| formula | symmetry | system | theory | remark | change in energy per interstitial if begun instead near sites of Co, with those atoms pushed between the sites [eV] | change in energy per interstitial if begun instead on the site that a DFT search chose [eV] |
|---|---|---|---|---|---|---|
| CoSi2 | Fm-3m, cubic | randomly distributed C interstitials, 5.8 per 100 lattice sites, initial site selected by a machine-learning potential | DFT-PBEsol | the interstitials may not be on their most stable site; many defects may have changed form on relaxing; not fully relaxed | -0.07 | -0.21 |